Calculated properties

LAK on r2SCAN geometries run on amorphous GaZnO_x (Ga/Zn = 1/5), O atom (bonded to 2 Ga and 1 Zn; 3.36 Å from the defect) at an O vacancy (charge 0; the missing O was bonded to 1 Ga and 3 Zn; nearest metals Zn at 1.6 Å, Ga at 1.6 Å, Zn at 2.4 Å, Zn at 2.4 Å and Ga at 3.2 Å) (remark: such values missed their lab check; a learned potential made the glass) finished: electric quadrupole coupling constant C_Q of the O-17 nucleus = 4.32 MHz
r2SCAN-D4//ωB97X-D3(BJ) run on protonolysis reaction Ti(OH)2I2(g) + H2O(g) → Ti(OH)3I(g) + HI(g) (remark: the same calculation in ωB97M-V missed its lab check on transition metals' reaction enthalpies) finished: ΔH_rxn at 298 K = 9.3 kJ mol⁻¹
harmonic transition-state theory on rev-vdW-DF2 run on conversion of adsorbed 1,3-cyclohexadiene into cyclo[CH2CHCHCHCHCH]* and H* on Mo(110) precovered with 5.3 I/nm², 1.12 nm² cell, chd: 1,3-cyclohexadiene (remark: this method missed its lab check on clean surfaces' barriers; the layer rearranges into a higher form than its reference, and a lower one may exist; may be too fast, as any rise to the separated fragments isn't counted) finished: log10 k_fwd (s⁻¹) at 200 °C = 12.8, log10 k_fwd (s⁻¹) at 300 °C = 13.0, log10 k_fwd (s⁻¹) at 400 °C = 13.0
HSE06-D3(BJ)//r2SCAN+rVV10 run on amorphous SiO2 with 2.1 OSiMe3 and 2.1 OH per nm², etch step (*O)3Si(OSi(CH3)3) + HF(g) + H2O(g) → (*O)2SiF(OSi(CH3)3) + *OH + H2O(g) (HF breaking the Si-O back bond, with H2O as the proton's relay), at the Si that starts bonded to O at 1.59, O at 1.61, O at 1.65 and O at 1.65 Å, whose 1.61 Å bond breaks, 1.45 nm² cell (remark: not checked against measurements; one patch of a glass that a learned potential made; one site of one small amorphous model) finished: E_coads (both molecules before reaction, negative when bound) = -1.06 eV, ΔE_rxn with reactants and products at infinite separation = -0.07 eV, rxn energy (sep. reactants → sep. products, best site found) = -1.39 eV, ΔE_rxn from isolated reactants to adsorbed products (before desorption) = -0.51 eV
r2SCAN run on HfZrO4 [Pc], Mg on Hf's site next to Ta on Hf's site, polar orthorhombic phase, Hf and Zr in alternate (001) planes, charge -1 (remark: such values missed their lab check) finished: defect-induced change in the 1s binding energy of one oxygen atom 0.9 Å from the center of the defect (initial-state model, relative to the perfect crystal) = 0.26 eV, defect-induced change in the 1s binding energy of one oxygen atom 2.1 Å from the center of the defect (initial-state model, relative to the perfect crystal) = -0.52 eV, defect-induced change in the 1s binding energy of one oxygen atom 2.4 Å from the center of the defect (initial-state model, relative to the perfect crystal) = -0.58 eV, defect-induced change in the 1s binding energy of one oxygen atom 2.5 Å from the center of the defect (initial-state model, relative to the perfect crystal) = 0.18 eV, defect-induced change in the 1s binding energy of one oxygen atom 2.6 Å from the center of the defect (initial-state model, relative to the perfect crystal) = 0.19 eV, defect-induced change in the 1s binding energy of one oxygen atom 2.7 Å from the center of the defect (initial-state model, relative to the perfect crystal) = -0.03 eV
HSE06 ΔSCF run on SiO2/Si(001) interface, Si atom (bonded to 1 O at 1.61 Å, 1 H at 1.70 Å and 2 Si at 2.29 Å; bonded to the added H; 1.0 Å into the Si from the interface) at a regular Si-Si bond with added H (charge +1; 0.1 Å into the Si from the interface) in a stack (remark: atoms' shifts narrowly missed their lab check; one small model of the interface; the passivant doesn't stay bonded at the defect; the named bond stays whole, and another breaks; the frozen core made Si's shifts 12% too large in test molecules) finished: Si 2p core-level shift (CLS) referenced to the same atom in the defect-free cell = 1.11 eV
RPBE run on magnesium adatom on rhodium (111) (remark: the same calculation in r2SCAN+rVV10 missed its lab check on metal adatoms) finished: E_ads (vs. isolated atom, negative = bound) = -2.074 eV
rev-vdW-DF2 run on Sn on B's site beside O on N's site in free-standing monolayer h-BN finished: preferred charge state when the Fermi level lies at the middle of the band gap = 0.00 e
r2SCAN run on bismuth interstitial in amorphous Pd80Si20, relaxed from the largest voids, mean over sites (remark: this method missed its lab check; a learned potential made the glass; single hops understate the barrier to diffusion) finished: single-hop diffusion barrier, easiest hop = 0.86 eV
harmonic transition-state theory on r2SCAN+rVV10//rev-vdW-DF2 run on the reaction Al(N(CH3)2)3Cl* → Al(N(CH3)2)2Cl* + N(CH3)2* on Al/Cu-terminated η2-CuAl(001) (axes b < c < a) (remark: the same calculation in rev-vdW-DF2 missed its lab check on barriers; DFT didn't follow the whole path) finished: log10 k_fwd (s⁻¹) at 200 °C = 3.4, log10 k_fwd (s⁻¹) at 300 °C = 5.2, log10 k_fwd (s⁻¹) at 400 °C = 6.4, lg(k_rev/s⁻¹) at 300 °C, site-normalised, unit coverages = 4.4
HSE06 run on MgO [Fm-3m], B on Mg's site next to Ga on Mg's site, in its lowest form at each charge (remark: not checked against measurements) finished: trap level Et − Ev (2+/0) = 5.10 eV, d(ET − EV)/dp, +2/0 level = 35 meV/GPa, pressure coefficient of the depth of the (+2/0) charge transition level below the conduction band edge = 29 meV/GPa
PBEsol ΔSCF on r2SCAN geometries run on O4SiZr [I41/amd], phosphorus atom occupying a silicon lattice site complexed with a phosphorus atom occupying a silicon lattice site, charge 0, atom: P with 3 O at 1.56 to 1.59 Å and 1 Si at 2.33 Å, part of the defect (remark: such values missed their lab check, which had only other elements) finished: P 2p BE shift referenced to the phosphorus-on-silicon defect with charge +1 = -2.22 eV
PBEsol on rescaled r2SCAN geometries (VASP) run on CdSe [P63mc], Cu on Cd's site at the I2 stacking fault on (0001), charge -1 (remark: not checked against measurements; uncertain by about 0.01 eV from the potential step across the fault) finished: dopant segregation energy at the site closest to the fault plane, taken from the side of the polar fault with the lower dopant energy, negative values meaning segregation is favored = 0.003 eV, minimum segregation energy over sites near the planar fault, for the side of the polar fault on which the defect has the lower energy, negative if bound to the fault = -0.001 eV
RPBE//rev-vdW-DF2 run on reaction Ir(EtCp)(chd)* + O* → Ir(cyclo[CH2CHCHCHCHCH])(EtCp)* + OH* on Ir(111) precovered with 5.0 O per nm², 1.61 nm² cell, chd: 1,3-cyclohexadiene (remark: the clean surface's cell may differ in width) finished: ΔEa,app (covered − clean), with gas-phase reference states = 0.19 eV
rev-vdW-DF2//r2SCAN+rVV10 run on CF2 at the mono-H-terminated Ge(111) surface, one H per topmost Ge, coverage 0.80 per nm², intact (remark: not checked against measurements; at best metastable, as a reacted form is lower in r2SCAN+rVV10) finished: adsorbate binding energy Eb (more negative = stronger binding) = -0.31 eV
RPBE//rev-vdW-DF2 run on reaction 22 TiSi(s) + Ti(CH3)2Cp2(g) → 11 TiSi2(s) + 12 TiC(s) + 8 H2(g) (remark: this method missed its lab check, putting depositions too far uphill) finished: ΔE_rxn (electronic) = -1.63 eV, thermodynamic driving force as ΔG of reaction at 200 °C, each gas at 1 bar = -7.35 eV, thermodynamic driving force as ΔG of reaction at 300 °C, each gas at 1 bar = -8.15 eV, thermodynamic driving force as ΔG of reaction at 400 °C, each gas at 1 bar = -8.95 eV
r2SCAN-D4/SMD//B3LYP-D4 run on wet-etch reaction in which aqueous HF2⁻ breaks the Si-Si bond of silicon modeled as a SiH(SiH3)2-SiH3 cluster, 1 further explicit water, etchant at 1 mol/L, associative path (remark: this method missed its lab check; no saddle was found, so a constrained structure stands in for it; with so few waters the separated reactants lie too high, so the etchant seems too reactive) finished: G(TS2) − G(separated reactants) for the Si–Si bond-breaking step at 25 °C = 121.8 kJ mol⁻¹
HSE06 run on wurtzite AlN [P63mc], carbon atom occupying a nitrogen lattice site complexed with a carbon atom occupying a nitrogen lattice site, in its lowest form at each charge (remark: not checked against measurements) finished: trap level Et − Ev (0/−) = 1.81 eV, d(ET − EV)/dp, 0/-1 level = 15 meV/GPa, pressure coefficient of the depth of the (0/-1) charge transition level below the conduction band edge = 29 meV/GPa
LAK on r2SCAN geometries run on amorphous mixed oxide of indium, gallium and zinc in the atomic proportions 1:3:6, Ga atom (bonded to 5 O; 3.43 Å from the defect) at interstitial H (charge +1; as a hydroxyl; nearest metals Zn at 2.4 Å, Zn at 2.4 Å, Zn at 2.5 Å, In at 2.8 Å and Ga at 2.8 Å) (remark: such values missed their lab check; a learned potential made the glass; includes a lasting rearrangement of the glass) finished: nuclear quadrupole coupling constant C_Q of ⁷¹Ga = 8.4 MHz
r2SCAN+rVV10 run on bixbyite In2O3 exposing an adsorbate-free (111) plane, F atom (in F5Mo; bonded to Mo, and to In of the surface; F-Mo 2.07 Å, F-surface In 2.17 Å) of reacted MoF6 (split into F5MoO (with O from the slab, on In) and F (on In)), coverage 0.56 per nm² (remark: other products may be lower) finished: height h above the top non-H atom of the adsorbate-free slab = 0.9 angstrom
HSE06 at r2SCAN's lattice run on 4H-CSi, arsenic atom occupying a silicon lattice site complexed with a magnesium atom occupying a silicon lattice site, 4H polytype, charge -1, C1 symmetry, local vibrational mode: the highest of 5, mostly of atoms other than the defect's Mg (remark: the structure may be metastable in r2SCAN; may lie within the host's longitudinal optical band) finished: mode frequency (harmonic) = 977 cm-1
r2SCAN-D4//ωB97X-D3(BJ) run on gas-phase dissociative ionization e⁻ + Y(NEtMe)2(OH) → Y(NEtMe)2⁺ (rearranged) + OH + 2 e⁻ (remark: not checked against measurements) finished: 0 K thermochemical limit for the reaction = 10.07 eV
r2SCAN run on InAlP2 (P-4m2) with Mg on 3.12% of the Al sites (3.4×10²⁰ cm⁻³), ordered alloy, periodic array of neutral dopants, at the undoped r2SCAN lattice (remark: not checked against measurements) finished: mean linear strain ε_lin if the fixed-cell constraint were released = 0.092 %, relative change in lattice parameter c on relaxing the cell = 0.143 %, lattice strain perpendicular to the c axis upon cell relaxation = 0.066 %, linear lattice strain per unit dopant concentration = 2.70 Å3, calculated change in Eg due only to the lattice strain from the dopants = 0.002 eV
harmonic transition-state theory on rev-vdW-DF2 run on AlClI3* → AlI3* + Cl* on the Al-terminated NiAl(100) surface (remark: this method missed its lab check on barriers) finished: lg(k_rev/s⁻¹) at 300 °C, site-normalised, unit coverages = 11.3
r2SCAN with HSE06 band edges run on alpha-quartz GeO2 [P3121], niobium atom occupying a germanium lattice site, with the pure elements as reservoirs (remark: not checked against measurements) finished: defect formation energy at mid-gap = -3.86 eV, favoured charge state with the Fermi energy at the middle of the band gap = 1 e
RPBE//r2SCAN+rVV10 run on (110) surface of silicon with one H atop every top-layer Si atom, etch step (*Si)(*SiH)SiI2 + I(g) → (*Si)SiI3 + *SiH• (I• breaking the Si-Si chain bond; once the site has reacted with 1 HI), 1.25 nm² cell (remark: not checked against measurements; other bonds change too; without the halogen atom's spin-orbit coupling) finished: energy of the product relative to the separated reactants = -1.96 eV
HSE06 ΔSCF on r2SCAN geometries run on amorphous Ga-Zn oxide (Ga:Zn = 1:2), O atom (neighbours Ga at 1.89 Å (which has 5 O), Zn at 1.96 Å (3 O), Zn at 1.97 Å (4 O), Zn at 2.02 Å (4 O); 2.76 Å from the defect) at an O vacancy holding one H (charge +1; as H on metal; the missing O was bonded to 1 Ga and 2 Zn; nearest metals Ga at 1.7 Å, Zn at 1.9 Å, Zn at 3.3 Å, Zn at 3.3 Å and Ga at 3.3 Å) (remark: not checked against measurements; a learned potential made the glass; without the cell's charged background, about 0.2 eV higher per unit of positive charge) finished: O 1s XPS binding energy shift vs. the mean over O atoms in the defect-free film = 0.05 eV
HSE06 run on monoclinic Ga2O3, selenium atom occupying an oxygen lattice site, charge +1, spin 1/2, on the O site with 3 Ga at a mean 1.91 Å, about C1 symmetry, nucleus: O with 3 Ga at 1.85 to 1.93 Å, 3.26 Å from the atom with the most spin (remark: this charge is never the stable one) finished: integrated p spin density inside the atomic PAW sphere = 0.026 electrons
r2SCAN on r2SCAN+rVV10 geometries run on bare monoclinic HfO2(-111), C atom (in C4H10Ga; bonded to 2 H, C and Ga; one of 2 alike) of the adsorbed product of the step GaEt3 → GaEt2* + Et*, coverage 0.76 per nm² (remark: the product may have lower forms) finished: ground-state QTAIM charge of C = -0.35 e, Bader charge on C in the core-hole state, including the charge of the hole = -1.16 e, ΔN_Bader of the adsorbate (core-hole state minus ground state, overestimates charge transfer) = 0.16
HSE06+D3(BJ) run on interstitial H near the interface of amorphous Al2O3 on SnO(001), 5.3 Å into the SnO from interface 2, bonded to 1 O at charge +1, bonded to 2 Sn at charge -1 (remark: one site in one model; one charge is only metastable; this method missed its lab check) finished: (+1/-1) charge transition level above the a-Al2O3 VBM = 3.77 eV, separation between the amorphous Al2O3 conduction-band edge and the +1/-1 trap level, EC − Et = 1.67 eV
HSE06-D3(BJ)//r2SCAN+rVV10 with a CCSD(T) cluster correction run on H-covered Ge(001)-2×1, reaction CH3(g) + H* → CH4(g) (abstraction by a radical) at a surface Sn atom next to Ge, 2.56 nm² cell (remark: r2SCAN+rVV10 missed its lab check on barriers; no saddle was found; the barrier from the intact adsorbed state is unknown) finished: overall barrier height, largest energy difference between any state and a later, higher one, counting desorption = 0.16 eV
PBEsol run on a 4-atom Zn cluster on bare TaC(100), unreacted with the surface (remark: the same calculation in r2SCAN+rVV10 missed its lab check) finished: heaped or upright form energy, taken relative to the flat-lying form = 0.89 eV